Computed values

Calculations on orthorhombic CsHg2GaTe4 [I222, No. 23] with PET-OMat-S (machine-learned potential) yield a formation energy of -0.4 eV atom⁻¹. With DFT-r2SCAN, we obtain for tetragonal SrPbBaBN3 [I4/mmm, No. 139] a theoretical density of 6.045 g/cm3, an average nearest-neighbour interatomic distance of 1.983 Å, an a of 5.692 Å, a length of lattice vector c of 16.45 Å, a mean nearest-neighbour distance of Sr of 2.455 Å and a mean nearest-neighbour distance of Pb of 2.260 Å. Calculations on Sr3Al3SiGeNbO14 [P3] with DFT-PBEsol yield a strong-absorption edge at α = 10 × 10⁴ cm⁻¹ of 4.139 eV, an optical reflectivity at a wavelength of 589 nm of 10.20 %, a n at 589 nm of 1.938, a k (589 nm) of 0.000, a n at 193 nm of 1.889 and a k (193 nm) of 0.448. Calculations on As on the N site (site 1 of 3) in monoclinic Y2Sc3InN6 [C2, No. 5] (1 out of 18) with DFT-r2SCAN yield a calculated maximum bandgap in the neighbourhood of the Fermi energy of 0.812 eV and a calculated HOMO-LUMO gap of 0.812 eV. Calculations on tetragonal ZrZnGa2 [P4/mmm, No. 123] with PET-OMat-S (machine-learned potential) yield an arithmetic mean of the Voigt and Reuss shear moduli of 55.03 GPa, an isotropic Young's modulus in the Voigt–Reuss–Hill (VRH) scheme of 139.0 GPa, a second-order elastic constant C11 of 166.6 GPa, a second-order elastic constant C12 of 62.63 GPa, a second-order elastic constant C13 of 57.85 GPa and a second-order elastic constant C33 of 190.9 GPa. With r2SCAN+rVV10, we obtain for orthorhombic Nb4CoAg2 [Cmmm, No. 65] a near-Fermi-level density of states (DOS, window half-width ≈ 0.4 eV) of 0.958 states/eV per atom and a mixing enthalpy with respect to P6/mmm Nb4Co3 and P6/mmm Nb4Ag3 of 74.23 meV/atom. Calculations on tetragonal NaAgInGaTe4 [I-4, No. 82] with DFT (LDA) yield a mixing enthalpy with respect to I-42m NaAgIn2Te4 and I-42m NaAgGa2Te4 of -2.023 meV/atom. With DFT-r2SCAN, we obtain for a neutral Cu-on-S antisite defect (next to 3 Cu and 1 Zr) in a sheet of Cu2ZrS3 (supercell size: 36 atoms) a thickness between the outermost atoms of 3.187 Å, an avg. 1NN radial relaxation around the defect (+ outward, − inward) of 0.016 Å and a largest atomic shift in the host crystal of 0.248 Å. With DFT-PBEsol, we obtain for Hf2TiSnZn2N2 [Amm2] a formation energy of -0.5 eV atom⁻¹. Calculations on monoclinic Pd4Au3In2 [C2/m, No. 12] with DFT-PBEsol yield a bulk elastic modulus of 165 GPa. Calculations on Zn on the Al site in tetragonal CrCuAl [P4/nmm, No. 129] (1 out of 8) with r2SCAN+SOC yield an energy of substitution of 0.7 eV. Calculations on Sc on the Ba site in hexagonal perovskite barium nickel trioxide (1 out of 6) with DFT-r2SCAN yield an energy of substitution of 0.0 eV. Calculations on a neutral Zn monovacancy in rhombohedral CaCuZnAl [R3m, No. 160] (supercell size: 32 atoms) with DFT-HSE06 yield a near-Fermi-level density of states (DOS, window half-width ≈ 0.4 eV) of 0.328 states/eV per atom. Calculations on a (010) slab of monoclinic Mg2GeSiO6 [P2_1/c, No. 14] (10.1 Å thin film) with DFT-HSE06 yield an E_vac − E_CBM of 2.8 eV. Calculations on a (11-20) slab of LiNbO3-type LiUO3 (10.8 Å thin film) with DFT-PBEsol yield a surface formation energy of 1.0 J/m². With MGGAC, we obtain for monoclinic KMgCuSe2 [P2/c, No. 13] a calculated band gap of 2.7 eV. Calculations on Zr4FeNi [I422] with DFT-r2SCAN yield an a of 6.317 Å and a length of lattice vector c of 5.584 Å. With DFT-PBEsol, we obtain for Nb on the Zr site (site 1 of 2) in orthorhombic Hf4Zr3Ti [Pmn2_1, No. 31] (1 out of 12) a near-Fermi-level density of states (DOS, window half-width ≈ 0.4 eV) of 1.129 states/eV per atom. With DD-PBE0, we obtain for Ga on the Si site in orthorhombic Zn2SiO5 [Imm2, No. 44] (1 out of 4) a calculated maximum bandgap in the neighbourhood of the Fermi energy of 3.653 eV, a calculated HOMO-LUMO gap of 1.157 eV, a total spin magnetic moment of the cell of 1 Bohr magnetons and a maximum local spin moment of 0.404 Bohr magnetons. Calculations on a (100) slab of tetragonal La2Au2Ga [P4/mbm, No. 127] (15.7 Å thin film) with DFT-r2SCAN yield a calculated band gap of 0.0 eV. With RPA@r2SCAN, we obtain for HfZr3Se4H8 [R3m] a mixing enthalpy with respect to R3m HfSeH2 and R3m ZrSeH2 of -0.818 meV/atom. Calculations on a (11-20) slab of hexagonal Ru2Co [P-6m2, No. 187] (5.3 Å thin film) with DFT-PBEsol yield a work function φ of 4.5 eV. Calculations on Cr on the Fe site in monoclinic MnFe2Pt2Ni5 [C2/m, No. 12] (1 out of 6) with HISS (remark: doubtful: the cells may be in different spin or electronic states, so their differences needn't come from the stated change) yield a near-Fermi-level density of states (DOS, window half-width ≈ 0.4 eV) of 0.241 states/eV per atom, a spin polarization ratio near the Fermi energy of -22.89 %, a total spin magnetic moment of the cell of 47.84 Bohr magnetons and a maximum local spin moment of 4.057 Bohr magnetons. Calculations on the (100) surface of KAu3Sn3 [Pmmn] (9.3 Å film) with DFT-HSE06 (remark: doubtful: the k-mesh, or the interpolation on it, may be too coarse) yield a near-Fermi-level density of states (DOS, window half-width ≈ 0.2 eV) of 0.218 states/eV per atom.